Calculated properties

r2SCAN-D4//ωB97X-D3(BJ) run on gaseous HfF2(NMe2)2, name: bis(dimethylamido)difluorohafnium (remark: not checked against measurements; the ion is at best metastable) finished: anion vertical detachment energy = 1.23 eV
ωB97M-V//ωB97X-D3(BJ) run on gaseous TiO(OH), name: hydroxooxotitanium (remark: not checked against measurements; a ground state's spin is unsure; not a one-electron transition, so may not be a spectrum's first strong band) finished: anion vertical detachment energy = 1.10 eV
CCSD(T)//ωB97X-D3(BJ) run on gaseous Rh(NH2)2, name: diamidorhodium (remark: not checked against measurements; a ground state's spin is unsure; spin-contaminated) finished: anion vertical detachment energy = 1.51 eV
CCSD(T)//ωB97X-D3(BJ) run on gaseous Co(O)H2, name: dihydridooxocobalt (remark: not checked against measurements; a ground state's spin is unsure; spin-contaminated) finished: anion vertical detachment energy = 2.31 eV
r2SCAN-D4//ωB97X-D3(BJ) run on gaseous TaOI, name: iodooxotantalum (remark: not checked against measurements; probably a little low, as the bonds to iodine come out too short) finished: anion vertical detachment energy = 1.88 eV
ωB97M-V//ωB97X-D3(BJ) run on gaseous Cl2, name: chlorine (remark: not checked against measurements; spin-contaminated) finished: anion vertical detachment energy = 4.17 eV
B2GP-PLYP-D3(BJ)//ωB97X-D3(BJ) run on gaseous C2F5CH=CH2, name: 3,3,4,4,4-pentafluoro-1-butene (remark: not checked against measurements; the ion is at best metastable) finished: anion vertical detachment energy (the anion is much stretched) = 1.99 eV
B2GP-PLYP-D3(BJ)//ωB97X-D3(BJ) run on gaseous InMe(NH3), name: ammine(methyl)indium (remark: not checked against measurements; the ion is at best metastable) finished: anion vertical detachment energy (the anion is in loosely held pieces) = 0.21 eV
ωB97M-V//ωB97X-D3(BJ) run on gaseous SiF4(thf), name: tetrafluoro(tetrahydrofuran)silicon (remark: not checked against measurements; the ion is at best metastable) finished: anion vertical detachment energy (the anion is in loosely held pieces) = 2.55 eV
B2GP-PLYP-D3(BJ)//ωB97X-D3(BJ) run on gaseous Co(CO)(NO)(SMe2), name: carbonyl(dimethyl sulfide)(nitrosyl)cobalt (remark: not checked against measurements; not a one-electron transition, so may not be a spectrum's first strong band) finished: anion vertical detachment energy = 1.33 eV
ωB97M-V//ωB97X-D3(BJ) run on gaseous PhCN, name: benzonitrile (remark: not checked against measurements) finished: anion vertical detachment energy = 0.22 eV
r2SCAN-D4//ωB97X-D3(BJ) run on gaseous HfCl(NH2)3, name: triamidochlorohafnium (remark: not checked against measurements; the ion is at best metastable) finished: anion vertical detachment energy = 1.06 eV
PBE0-D3(BJ)//ωB97X-D3(BJ) run on gaseous SiF3(NHtBu), name: (tert-butylamino)trifluorosilane (remark: not checked against measurements; the ion is at best metastable) finished: anion vertical detachment energy = 1.86 eV
ωB97M-V//ωB97X-D3(BJ) run on gaseous AlMe(OH2), name: aqua(methyl)aluminium (remark: not checked against measurements; more diffuse functions might bind the anion more; the ion is at best metastable) finished: anion vertical detachment energy (the anion is in loosely held pieces) = 0.18 eV
ωB97M-V//ωB97X-D3(BJ) run on gaseous HfF, name: hafnium monofluoride (remark: not checked against measurements; includes a large, rough spin-orbit shift; more diffuse functions might bind the anion more; the ion is at best metastable) finished: anion vertical detachment energy = 0.04 eV
CCSD(T)//ωB97X-D3(BJ) run on gaseous BCl2(NEtMe), name: dichloro(ethylmethylamino)borane (remark: not checked against measurements; the ion is at best metastable) finished: anion vertical detachment energy = 0.61 eV
B2GP-PLYP-D3(BJ)//ωB97X-D3(BJ) run on gaseous CoEt(CO)3, name: tricarbonyl(ethyl)cobalt (remark: not checked against measurements; spin-contaminated) finished: anion vertical detachment energy (the anion is rearranged) = 2.26 eV
CCSD(T)//ωB97X-D3(BJ) run on gaseous W(OH)3, name: trihydroxotungsten (remark: not checked against measurements) finished: anion vertical detachment energy = 1.11 eV
CCSD(T)//ωB97X-D3(BJ) run on gaseous Zr(NH2)(NMe2), name: amido(dimethylamido)zirconium (remark: not checked against measurements) finished: anion vertical detachment energy = 0.66 eV
CCSD(T)//ωB97X-D3(BJ) run on gaseous RhOI2, name: diiodooxorhodium (remark: not checked against measurements; spin-contaminated; probably a little low, as the bonds to iodine come out too short) finished: anion vertical detachment energy = 3.81 eV
PBE0-D3(BJ)//ωB97X-D3(BJ) run on gaseous HfI3, name: hafnium triiodide (remark: not checked against measurements; a ground state's spin is unsure; probably a little low, as the bonds to iodine come out too short) finished: anion vertical detachment energy = 1.53 eV
B2GP-PLYP-D3(BJ)//ωB97X-D3(BJ) run on gaseous RhI, name: rhodium monoiodide (remark: not checked against measurements; probably a little low, as the bonds to iodine come out too short) finished: anion vertical detachment energy = 1.67 eV
B2GP-PLYP-D3(BJ)//ωB97X-D3(BJ) run on gaseous Ni(acac)2, name: bis(acetylacetonato)nickel (remark: not checked against measurements) finished: anion vertical detachment energy = 1.84 eV
ωB97M-V//ωB97X-D3(BJ) run on gaseous BCl2(NHMe), name: dichloro(methylamino)borane (remark: not checked against measurements; the ion is at best metastable) finished: anion vertical detachment energy = 0.60 eV